Q: What does LDA give for Ge4STe3 in Pm (+3% biaxial strain in the (010) plane)?
A: The energy relative to the unstrained cell is 11.41 meV/atom and the mean in-plane stress, positive in tension is 2.476 GPa.

Task: estimate the r2SCAN+rVV10 result for Ti2S2SeTe in P3m1.
Answer: density of states within about 0.2 eV of the Fermi level 0.310 states/eV per atom

Q: What does LDA give for TiFe5Co6 in P2/m (+0.75% shear strain between [001] and [010])?
A: The net magnetic moment is 1.8 μB per atom.

Q: What does PET-OMat-S+D3(BJ) (machine-learned potential) give for AlB2P2Sb in P3m1 (at 5 GPa)?
A: The lowest optical phonon at the zone centre (negative if imaginary) is 88.93 cm⁻¹.

Task: estimate the PBEsol result for InGaAlSb3 in Cm.
Answer: transverse speed of sound in a polycrystal 2.259 km/s and elastic Debye temperature 239.2 K

Task: estimate the HSEsol result for a sheet of HfTe2 (on the lattice of VTe2) (remark: doubtful: this k-mesh is coarse for a metal).
Answer: work function 4.6 eV

Q: What does PBE give for Pd2Pt2SeSTe2 in P3m1?
A: The volume is 20 Å³ per atom.

Q: What does MACE-MPA-0 (machine-learned potential) give for PtPdTe2Se2 in Pm?
A: The bulk modulus is 55 GPa.

Q: What does RPBE give for cubic strontium molybdate(IV) (remark: doubtful: it includes the strain energy of another functional's geometry)?
A: The formation energy is -2.2 eV per atom.
In experiments on it, the formation enthalpy is -2.564 eV/atom (298 K).

Task: estimate the PBE+SOC result for InGaPAs in P-4m2 (+1.5% biaxial strain in the (001) plane).
Answer: mean electron effective mass 0.03 electron masses

Q: What does HSEsol give for GaAlAs2 in P3m1?
A: The calculated band gap is 1.6 eV.

Q: What does PBEsol give for GeWO5 in I4mm (at 3 GPa)?
A: The volume is 16 Å³ per atom.

Task: estimate the LDA result for AlBN2 in P3m1 (at 8 GPa).
Answer: calculated smallest direct gap 5.434 eV

Task: estimate the MACE-MPA-0+D3(BJ) (machine-learned potential) result for Sr2HfTiO6 in Amm2.
Answer: shear modulus (Hill average) 86.85 GPa, Young's modulus (Hill average) 217.6 GPa, Poisson's ratio (Hill average) 0.253, longitudinal speed of sound in a polycrystal 6.464 km/s, transverse speed of sound in a polycrystal 3.719 km/s and elastic Debye temperature 520.8 K

Task: estimate the PBE result for La2YLuO6 in P21/c.
Answer: mean electron effective mass 2.32 electron masses

Q: What does PBEsol give for hexagonal close-packed zinc?
A: The bulk modulus is 86 GPa.
Measurements on it find a bulk modulus of 70 GPa (hexagonal).

Q: What does SevenNet-0 (machine-learned potential) give for Ag2AuSn in Pmm2?
A: The volume is 20 Å³ per atom.

Task: estimate the PBE result for Ga4P2AsSb in P-42m (on the lattice of In4P2AsSb) (remark: doubtful).
Answer: shear modulus (Hill average) 25.25 GPa, Young's modulus (Hill average) 50.83 GPa, elastic constant C11 46.24 GPa, elastic constant C12 4.75 GPa, elastic constant C13 0.61 GPa and elastic constant C33 50.01 GPa

Q: What does PBEsol give for NbWO5 in Amm2?
A: The density of states within about 0.2 eV of the Fermi level is 0.438 states/eV per atom.

Task: estimate the PBE result for PtCoOSe in R3m (+3% uniaxial strain along [11-20]).
Answer: lattice constant a 3.132 Å, lattice constant c 19.91 Å, density 10.07 g/cm³, mean distance to the nearest neighbour 2.072 Å, shortest distance from Co to its first shell of neighbours 2.050 Å and longest distance from Co to its first shell of neighbours 2.254 Å

Q: What does PBE give for Mn3Co2Ni in P4/mmm?
A: The density is 7.914 g/cm³, the mean distance to the nearest neighbour is 2.488 Å, the lattice constant a is 2.883 Å, the lattice constant c is 8.617 Å and the mean distance from the Mn site to its first shell of neighbours is 2.568 Å.

Task: estimate the PBEsol result for LaAgO2 in R-3m (at 5 GPa).
Answer: volume 18 Å³ per atom

Q: What does LDA give for LiAuTaCl6 in R3?
A: The density of states within about 0.2 eV of the Fermi level is 0.612 states/eV per atom.

Task: estimate the r²SCAN result for Ca4SnPbO8 in P2/m (-3% biaxial strain in the (100) plane, other dimensions held).
Answer: energy relative to the unstrained cell 25.23 meV/atom and mean in-plane stress, positive in tension -10.20 GPa